Simulation summary

When W2MoSi6 (C222) (+1% biaxial strain in the (010) plane) is calculated with GGA-PBEsol, the longest center-to-vertex distance in the Mo coordination polyhedron is 2.656 Å and the strain perpendicular to the (010) plane is -0.485 %.

We ran PBE+U on Ba$_{3}$FeO$_{6}$Y (R$\bar{3}$c) and found that its net magnetization is 0.46 Bohr magnetons per atom.

When Ag$_{4}$Br$_{5}$Na (C2/m) (under biaxial strain of +1.6% in the (001) plane) is calculated with GFN1-xTB (tight binding), the strain energy is 1.752 meV atom⁻¹ and the average in-plane normal stress (+ tensile, − compressive) is 0.703 GPa.

When HfTa (Cmmm) ([001]–[010] shear strain: +3%) is calculated with LDA (VWN), the N(E) within ~0.2 eV of E$_{F}$ is 1.703 states/eV per atom and the mean Fermi velocity ⟨v$_{F}$⟩ is 4.061 10⁵ m/s.

When thenardite-type silver sulfate is calculated with SevenNet-0+D3(BJ) (machine-learned potential), the heat of formation is -0.93 eV/atom. As measured, it has a formation enthalpy of -170 kcal/mol (298 K).

When Au$_{8}$CaHfSb$_{4}$ (C2/m) is calculated with vdW-DF, the N(E) within ~0.4 eV of E$_{F}$ is 0.412 states/eV per atom.

We ran PBE0 on wurtzite boron nitride and found that its computed bandgap energy is 7.42 eV. Experimentally, BN (hexagonal, P63/mmc) has a band gap of 6.4 eV (approximate).

When Mn$_{5}$O$_{8}$ (C2/m) (+2% equibiaxial strain in (001), other strain components zero) is calculated with GGA-PBEsol (remark: doubtful: this method may have relaxed the cell to another structure than the given one), the ⟨d$_{NN}$⟩ is 1.897 Å, the shortest Mn–X distance (X in the first shell) is 1.873 Å and the longest center-to-vertex distance in the Mn coordination polyhedron is 2.127 Å.